Calculated properties

Calculations on the band of the Si-H stretch of SiH bonded to three Si (one mode per cell) at the reacting site after the step Si-H* + HfBr4 → Si-HfBr3* + HBr on dimerized Si(100) slab (2×1 reconstruction, one terminal H per dimer atom) (1.2 nm² cell) with r2SCAN+rVV10 (remark: the product may have lower forms) yield a harmonic frequency ω of 2180 cm⁻¹, a Morse estimate of the anharmonic vibrational wave number of 2101 cm⁻¹ and a harmonic wavenumber with deuterium substituted for hydrogen of 1567 cm⁻¹.
Calculations on the band of the O-H stretch of weakly hydrogen-bonded OH bonded to Si (one mode per cell) at the reacting site before the step O-H* + Hf(NEtMe)4 → O-Hf(NEtMe)3* + HNEtMe on Q³ α-cristobalite SiO$_{2}$(101) surface (4.9 SiOH nm⁻²) (1.6 nm² cell) with rev-vdW-DF2 (remark: such values missed their lab check in r2SCAN+rVV10) yield a harmonic frequency ω of 3540 cm⁻¹.